First-principles data

Crystal & System & Theory & Remark & Theoretical band gap (counting any defect levels) [eV] \\
\hline
tetragonal (P42/nmc) Hf0.5Zr0.5O2 with Sr on 6.25% of the cation sites and Nb on 12.5% of the cation sites & stress-free, one quasi-random Hf13Zr13Nb4Sr2O64 cell & DFT-HSE06 & not checked against measurements; the tetragonal cell is distorted, and is tetragonal only on average & 4.95 \\